Calculated properties

According to GGA-PBEsol, the (110) surface of rock-salt TiN (space group Fm-3m) (10.4 Å film) has a specific surface energy of 3.01 J/m².

At the optB86b-vdW level, the (11-20) surface plane of rhombohedral TiTaSi2 (space group No. 166) (film thickness 3.6 Å) (remark: doubtful: it includes the strain energy of another functional's geometry) shows a specific surface energy of 2.03 J/m².